Calculated properties

TiN (100), bare, dicarbonyl(cyclopentadienyl)(ethyl)ruthenium adsorbed on a full inhibitor layer of acetic acid (bound by AcOH → C2H3O2* + ½ H2; 5.6 per nm²), A = 1.78 nm² per cell by transition-state theory on optB88-vdW//r2SCAN+rVV10 (remark: not checked against measurements; with estimated vibrations) -> log10 of the rate constant of molecular desorption in s⁻¹ (150 °C) 12.3
bare Ru(0001), tricarbonyl(trimethylenemethane)ruthenium adsorbed on a full inhibitor layer of pinacolborane (bound by HBpin → BC6H12O2* + ½ H2; 2.5 per nm²), 1.57 nm² cell by transition-state theory on optB88-vdW//r2SCAN+rVV10 (remark: not checked against measurements; with estimated vibrations) -> log10 of the rate constant of molecular desorption in s⁻¹ (150 °C) 12.4
bare W(110), tetrakis(dimethylamido)hafnium adsorbed on a full inhibitor layer of FC6H4NH2 (bound by FC6H4NH2 → C6H5NF* + ½ H2; 2.7 per nm²), less one molecule per cell,, 1.48 nm² cell by transition-state theory on rev-vdW-DF2//r2SCAN+rVV10 (remark: not checked against measurements; with estimated vibrations) -> log10 of the rate constant of molecular desorption in s⁻¹ (150 °C) 12.3
amorphous HfO2 with 6.7 OH/nm², HfCl4 adsorbed on a full inhibitor layer of butanoic acid (bound by nPrCOOH + OH* → C4H7O2* + H2O; 5.0 per nm²), A = 1.19 nm² per cell by transition-state theory on HSE06-D3(BJ)//r2SCAN+rVV10 (remark: not checked against measurements; one patch of a glass that a learned potential made; with estimated vibrations) -> log10 of the rate constant of molecular desorption in s⁻¹ (150 °C) 11.2, log10 of the rate constant of molecular desorption in s⁻¹ (250 °C) 12.3, log10 of the rate constant of molecular desorption in s⁻¹ (350 °C) 12.9
bare Cu(111), MoO2Cl2 adsorbed on a full inhibitor layer of butanethiol (bound by BuSH → C4H9S* + ½ H2; 6.1 per nm²), less one molecule per cell,, 1.48 nm² cell by transition-state theory on rev-vdW-DF2//r2SCAN+rVV10 (remark: not checked against measurements; the inhibitors move aside, over an unknown barrier; with estimated vibrations) -> log10 of the rate constant of molecular desorption in s⁻¹ (400 °C) 12.1, log10 of the rate constant of molecular desorption in s⁻¹ (550 °C) 13.0
amorphous SiO2 with 4.1 OH per nm², TiI4 adsorbed on a full inhibitor layer of (dimethylamino)trimethylsilane (bound by SiMe3(NMe2) + H* → SiC3H9* + C2H7N; 2.8 per nm²), less one molecule per cell,, 1.45 nm² cell by transition-state theory on HSE06-D3(BJ)//r2SCAN+rVV10 (remark: not checked against measurements; one patch of a glass that a learned potential made; the slab has a lower form; with estimated vibrations) -> log10 of the rate constant of molecular desorption in s⁻¹ (250 °C) 10.8, log10 of the rate constant of molecular desorption in s⁻¹ (400 °C) 12.3, log10 of the rate constant of molecular desorption in s⁻¹ (550 °C) 13.2
amorphous MoO3 with 4.1 OH per nm² (a model of molybdenum's native oxide), H2 adsorbed on a full inhibitor layer of butylphosphonic acid (bound by BuPO3H2 + OH* → PC4H10O3* + H2O; 3.4 per nm²), 1.46 nm² cell by transition-state theory on HSE06-D3(BJ)//r2SCAN+rVV10 (remark: r2SCAN+rVV10 missed its lab check on layers' densities and losses; one patch of a glass that a learned potential made; the reference surface relaxed to a lower form) -> log10 of the rate constant of molecular desorption in s⁻¹ (150 °C) 12.7, log10 of the rate constant of molecular desorption in s⁻¹ (250 °C) 12.7, log10 of the rate constant of molecular desorption in s⁻¹ (350 °C) 12.7, log10 of the rate constant of molecular desorption in s⁻¹ (450 °C) 12.7
amorphous Al2O3 with 7.2 OH/nm², MoOF4 adsorbed on a full inhibitor layer of acetylacetone (enol) (bound by Hacac + OH* → C5H7O2* + H2O; 3.6 per nm²), less one molecule per cell,, A = 1.11 nm² per cell by transition-state theory on optB88-vdW//r2SCAN+rVV10 (remark: not checked against measurements; one patch of a glass that a learned potential made; the slab has a lower form; with estimated vibrations) -> log10 of the rate constant of molecular desorption in s⁻¹ (250 °C) 6.4, log10 of the rate constant of molecular desorption in s⁻¹ (400 °C) 9.0, log10 of the rate constant of molecular desorption in s⁻¹ (550 °C) 10.6
amorphous Si3N4 with 4.3 NH2 and 4.3 NH per nm², HfCl4 adsorbed on a full inhibitor layer of octylphosphonic acid (bound by OctPO3H2 + NH2* → PC8H18O3* + NH3; 4.3 per nm²), 1.16 nm² cell by transition-state theory on r2SCAN+rVV10 (remark: not checked against measurements; one patch of a glass that a learned potential made; the slab has a lower form; with estimated vibrations) -> log10 of the rate constant of molecular desorption in s⁻¹ (150 °C) 12.6